Simulation summary

r2SCAN meta-GGA predicts that ordinary In–O bond in the vicinity of the interface of amorphous Al₂O₃ on amorphous In₃GaZn₂O₈ (3.3 Å into the amorphous In3GaZn2O8 from interface 2, total charge 0, reaction: among the atoms of In-O + HF, a step that breaks Zn-O and O-H and forms Zn-O, Zn-O and O-H) (remark: one path at one site in one model; not checked against measurements) has a ΔE_rxn of -0.34 eV. PBEsol ΔSCF on HSE06 geometries predicts that a Si atom (bonded to 1 O at 1.64 Å and 3 Si at 2.32 to 2.35 Å; 3.0 Å from the defect's centre; 2.4 Å into the Si from the interface) at a regular Si-Si bond with added H (charge 0; spin moment 1 μB; 0.5 Å into the Si from the interface) in a stack of SiO₂/Si(001) (model 3) (remark: atoms' shifts narrowly missed their lab check; one small model of the interface; the passivant doesn't stay bonded at the defect; the named bond stays whole, and another breaks; the frozen core made Si's shifts 12% too large in test molecules) has an initial-state component of the Si 2p binding-energy shift, referenced to the average peak position inside the pristine silicon of 0.11 eV and a final-state contribution to the Si 2p core-level shift relative to the mean line inside defect-free Si of 0.37 eV. r2SCAN meta-GGA gives the Shockley partial of 30° character in cadmium telluride (CdTe) in F4̄3m, #216 (Burgers vector 1/6⟨112⟩, line along ⟨110⟩, glide plane (111), core structure: shuffle set, without the glide set's core column, dipole array with cores 21 Å apart) (remark: not checked against measurements; the cell has little or no gap, so it may not be converged) a shortest Cd–Te bond in the Cd dislocation core of 2.72 Å and a longest Cd–Te bond length in the Cd dislocation core of 2.95 Å. HSE06 hybrid DFT gives interstitial H near the interface of amorphous SiO2 on amorphous InGaZnO4 (model 2) (0.4 Å into the amorphous SiO2 from interface 2, bonded to 1 O at charge +1, bonded to 1 Zn at charge -1) (remark: one site in one model; a metastable level; the H stays a proton, with its electrons on the stack's own atoms; its depth differs with its charge; this method missed its lab check; includes rebonding) a vertical defect level above the valence band edge of amorphous InGaZnO₄, charge state -1 to 0 of 0.10 eV, a relaxation energy after the vertical transition from charge -1 to 0 of 2.04 eV and a total mass-weighted displacement, 0/-1 of 11.3 amu^½ Å. DFT (PBEsol) gives the band of the Ge-Cl stretch of Cl bonded to Ge (mixed with the motion of the slab's own bonds; 8 modes per cell) on Ge(100)-(2×1), with one Cl on each dimer atom (1.3 nm² cell) (remark: not checked against measurements) a per-cell infrared absorption intensity for light polarized normal to the surface of 57 km/mol. r2SCAN+rVV10 predicts that Al(tBu)3 adsorbed on bare Cu(111) (coverage 0.67 per nm², intact) (remark: this method missed its lab check) has an adsorption energy E_ads (negative = exothermic) of -1.18 eV. r2SCAN+rVV10 predicts that a rearranged form of bare monoclinic HfO2(001), after replacing 8.5 O per nm² by 2 F each (1.05 nm² cell) (remark: a rebuilt layer, which a real surface needn't reach) has a shift of the vacuum level from the unmodified surface, relative to the potential deep in the slab of 1.28 eV. PBEsol (partly with r2SCAN force constants) + T-matrix and Boltzmann transport predicts that As_{B} in boron nitride (BN) in F4̄3m, #216 (q = +1, 1 unpaired spin, defect density 1e20 cm⁻³, RTA at 300 K without phonon-carrier scattering) (remark: the same calculation in r2SCAN missed its lab check on dopants that give free carriers; the defect's scattering is probably a little low; leaves out scattering by the defect's spin or reorientation; from a small supercell, whose images affect the defect strongly) has a cut-off frequency below which phonon modes account for 50% of the lattice heat conduction of 10 THz and a phonon mean free path at 50% cumulative thermal conductivity of 92 nm. LAK on r2SCAN geometries predicts that an H atom (neighbours Ga at 1.61 Å (which has 3 O), In at 2.08 Å (5 O); nearest O at 2.65 and 2.67 Å) at an O vacancy holding one H (charge 0; as H on metal; the missing O was bonded to 2 In, 1 Ga and 1 Zn; nearest metals In at 1.9 Å, In at 2.0 Å, In at 2.6 Å, In at 2.8 Å and Ga at 3.4 Å) in amorphous In-Ga-Zn oxide (In:Ga:Zn = 2:3:1) (remark: not checked against measurements; a learned potential made the glass; this form is never the stable one in HSE06) has a ¹H Fermi contact hyperfine coupling of 9.5 MHz, a ¹H HFCC (smallest-magnitude principal component) of 8.2 MHz, a ¹H A-tensor principal value (middle by absolute value) of 8.7 MHz and a ¹H A-tensor principal value (largest by absolute value) of 11.8 MHz. r2SCAN+rVV10 gives the reaction C6H18NSi2* + H2 → SiMe3(NHSiMe3) + H* at a full inhibitor layer of hexamethyldisilazane (bound by SiMe3(NHSiMe3) → Si2C6H18N* + ½ H2; 1.7 per nm²) on bare TiN(100) (1.78 nm² cell) a ΔZPE‡ relative to the separated reactants of 0.09 eV. PBE0-D3(BJ)/SMD//B3LYP-D4 with no outer waters gives the aqueous equilibrium [HfCl5(H2O)]⁻ + Cl⁻ ⇌ [HfCl6]²⁻ + H2O (remark: the same calculation in ωB97M-V/SMD missed its lab check; the method's mean absolute error on like measurements is 8.8 log units) a log K for binding at 25 °C of 5.0. HSE06 (partly with r2SCAN force constants) + T-matrix and Boltzmann transport gives O_{As} in zinc-blende gallium arsenide (q = +1, no scattering by free electrons or holes) (remark: the same calculation in r2SCAN missed its lab check on dopants that give free carriers; the defect's scattering is probably a little low) a lattice thermal conductivity κ_L (300 K, 1e17 defects/cm³) of 46.1 W/m·K, a κ_ph (T = 300 K, n_def = 1 × 10¹⁸ cm⁻³) of 45.4 W/m·K, a k_L (300 K, defect conc. 1e19 cm⁻³) of 40.0 W/m·K, a lattice thermal conductivity at 300 K for a defect concentration of 1 × 10²⁰ cm⁻³ of 23.2 W/m·K and a κ_L at 300 K with 1 × 10²¹ defects/cm³ of 8.84 W/m·K. HSE06 hybrid DFT gives wurtzite-structure Al₀.₆₇Sc₀.₃₃N with 25% of its cation sites occupied by Ga (single-domain, fully relaxed Al₂₀Sc₁₆Ga₁₂N₄₈ supercell, one special quasi-random structure) (remark: not checked against measurements) a piezoelectric constant e33 of 2.17 C/m², a piezoelectric constant e31 of -0.66 C/m², a piezoelectric constant e15 of -0.25 C/m² and an effective piezoelectric stress coefficient e31,f of a clamped film of -1.91 C/m². transition-state theory on r2SCAN+rVV10 predicts that the reaction Hf(NMe2)4 → Hf(NMe2)3* + NMe2* (Hf(NMe2)4 = tetrakis(dimethylamido)hafnium) at a full inhibitor layer of (dimethylamino)trimethylsilane (bound by SiMe3(NMe2) + H* → SiC3H9* + C2H7N; 2.7 per nm²), less one molecule per cell, on a-MoO₃ with 4.1 OH/nm² (Mo native oxide model) (1.46 nm² slab cell, gas phase at 10 Pa) (remark: not checked against measurements; from a constrained structure, not a true saddle; one patch of a glass that a learned potential made; with estimated vibrations) has a log10 of the frequency factor for reaction of the adsorbed molecule in s⁻¹ at 250 °C of 10.8 and a log10 of the forward rate constant from the adsorbed state (s⁻¹) at 250 °C of 0.7. DFT (PBEsol) predicts that Gd-doped polar orthorhombic ZrO₂ (Pca2₁) with Gd on 6.25% of cation sites and charge-compensating vacancies on 1.56% of O sites (Zr₃₀Gd₂O₆₃ SQS (one configuration), (111) film, in-plane strain +2% biaxial, single domain, long axis labelled 1, polarization axis labelled 3 with its sense taken from the fluorite parent) (remark: not checked against measurements; functionals disagree widely) has a piezoelectric charge constant d33,f of a clamped film, perpendicular to the film plane of 3.19 pm/V. PBEsol on HSE06 geometries gives Ti_{Si} in β-silicon nitride in P6₃/m, #176 (charge -2, spin 1, about Cs symmetry, nucleus: Ti with 5 N at 1.96 to 2.67 Å, part of the defect and with the most spin) (remark: not checked against measurements; the sign means little, as η is near 1) a nuclear quadrupole coupling constant C_Q of ⁴⁷Ti of -27.3 MHz.